First-principles data

Formula  Symmetry  System  Theory  Remark  Result
WRu8  I4/mmm  +3% shear, axes [001] and [110]  HSE06  -  calculated energy band gap 0.00 eV
CIN  Pmmn  -  r²SCAN+D3(BJ)  doubtful  direction-averaged hole mass m_h (harmonic mean) 1.150 mₑ